GLLB-SC gives tetragonal Na2 O3 Zn2 (P43212, tetragonal) (ε_biax = +2% in the (100) plane) a theoretical lowest direct bandgap of 3.407 eV.
DFT-r2SCAN predicts that monoclinic Li2 N2 O3 S3 (C2, monoclinic) (+2% [100] uniaxial strain, lateral dimensions fixed) has a theoretical lowest direct bandgap of 1.408 eV.